Calculated properties

[PBEsol on HSE06 geometries] m-HfO₂, Ba_Hf–S_O complex, charge +1, spin 1/2, on the O site with 3 Hf at a mean 2.08 Å, about C1 symmetry, nucleus: Hf with 6 O at 2.02 to 2.22 Å and 1 S at 2.48 Å, 2.48 Å from the atom with the most spin (remark: this charge is never the stable one): Voronoi spin population of the atom = 0.009 electrons
[RPBE] W diffusion along the Σ5 (001) twist GB in fcc Rh (remark: the same calculation in r2SCAN missed its lab check): relative energy of substitutional W, referenced to the most stable W state there = 0.00 eV, E(W_Rh + V_Rh pair) − E(most stable W state there) = 1.26 eV, energy of the W interstitial/interstitialcy relative to the lowest-energy W configuration there = 1.61 eV
[DD-r²SCAN] α-quartz SiO₂, S_O–Liᵢ complex, net spin 0 μB at charge +1 and 1 μB at charge 0 (remark: one charge is never the lowest (negative U); the pair isn't bound at some charges; such values missed their lab check): E_rel (q = +1, from the q = 0 geometry) = 5.03 eV
[r²SCAN ΔSCF on r²SCAN+rVV10 geometries] bare AlN (10-10) substrate, C atom (in C8H24N4Ta; bonded to 3 H and N; C-N 1.48 Å; one of 6 alike) of reacted Ta(NMe2)5 (split into C8H24N4Ta (on Al and N) and C2H6N (on Al)), coverage 0.59 per nm² (remark: not checked against measurements; other products may be lower): C 1s core-level shift referenced to C with 3 H neighbours and one N neighbour in Ta(NMe2)5 vapour = 0.54 eV, initial-state part of the C 1s shift (relative to C bonded to 3 H and N in gaseous Ta(NMe2)5) = 1.64 eV, final-state (screening) part of the C 1s shift (relative to C bonded to 3 H and N in gaseous Ta(NMe2)5) = -1.10 eV
[rev-vdW-DF2//r²SCAN+rVV10] Si₀.₅Ge₀.₅(100)(2×1) with one Cl per dimer atom, etch step (*Ge)SiCl3 + Cl(g) → *Ge• + SiCl4(g) (Cl• breaking the last Si-Ge back bond, from the Si side; once the site has reacted with 2 Cl2), at a site where one Si atom starts bonded to Cl at 2.07, Cl at 2.07, Cl at 2.09, Cl at 2.68, Ge at 2.55 Å, 1.22 nm² cell (remark: not checked against measurements; includes the strain of a crowded layer; one random arrangement of the alloy; other bonds change too): reaction energy of the product desorption step = 0.30 eV
[DFT-HSE06] β-Ga2O3 in C2/m, Al on Ga's site next to Li on Ga's site, charge 0, spin 1, on the Ga site with 4 O at a mean 1.84 Å and the Ga site with 6 O at a mean 2.00 Å, about C1 symmetry, nucleus: O with 1 Ga at 1.90 Å, 1 Al at 1.94 Å and 1 Li at 1.98 Å, 3.06 Å from the atom with the most spin: ¹⁷O A_iso = -29.1 MHz, uniaxial hyperfine constant b of the oxygen-17 nucleus (A∥ = a + 2b) = -62.5 MHz, eQV_zz/h at the ¹⁷O nucleus = -12.6 MHz, η = 0.52, Voronoi spin population of the atom = 0.815 electrons, atomic s spin population ρ_s (PAW sphere) = 0.013 electrons
[HSE06 on r²SCAN geometries] amorphous indium zinc oxide with an atomic In:Zn ratio of 2:1, In atom (bonded to 5 O at 2.05 to 2.28 Å), defect-free, quenched sample 5 (remark: such values missed their lab check, which had only other elements; a learned potential made the glass): ¹¹⁵In NQCC (C_Q) = -270 MHz
[G0W0@ωB97X-D3(BJ)//ωB97X-D3(BJ)] gaseous PdOCl, name: chlorooxopalladium (remark: not checked against measurements): negative of the energy of occupied level 13 relative to vacuum, counted from the highest, degenerate levels grouped = 24.0 eV, negative of the energy of occupied level 14 relative to vacuum, counted from the highest, degenerate levels grouped = 28.2 eV, negative of the energy of occupied level 15 relative to vacuum, counted from the highest, degenerate levels grouped = 31.5 eV
[RPBE] Sb6 cluster on Pt(111), lowest form found, unreacted with the surface (remark: the same calculation in r2SCAN+rVV10 missed its lab check; a larger cell may hold a lower, longer shape): energy gain per atom on clustering of isolated adatoms (positive if clustering is favorable) = -0.54 eV, energy required to detach a single atom from the cluster onto the bare surface as an isolated adatom = -0.89 eV, binding energy per atom relative to free atoms (positive = bound) = 3.65 eV
[DFT-r2SCAN] Al₈SbAs₇ in F-43m, no. 216, O_As defect, an ordered alloy, on the 24g site with 4 Al neighbours at a mean 2.47 Å: Q_Bader(O), q = +1 = -1.78 e, Q_Bader(O), q = -1 = -1.73 e
[DFT-HSE06] InGaZnO4 in P2/m, Tc on Ga's site, Ga and Zn ordered in rows, charge +1, spin 3/2, about Cs symmetry, nucleus: Tc with 5 O at 1.89 to 2.09 Å, part of the defect and with the most spin: Voronoi spin population of the atom = 2.333 electrons, atomic s spin population ρ_s (PAW sphere) = 0.009 electrons, p-orbital spin population in the atom's PAW sphere = 0.013 electrons, d contribution to the site's PAW-sphere spin magnetisation = 2.195 electrons, f-orbital spin population in the atom's PAW sphere = 0.002 electrons
[B2GP-PLYP-D3(BJ)//ωB97X-D3(BJ)] gas-phase dissociative ionization e⁻ + Mg(NEtMe)2 → Mg(NEtMe)⁺ (rearranged) + NEtMe + 2 e⁻ (remark: not checked against measurements): 0 K thermochemical limit for the reaction = 9.61 eV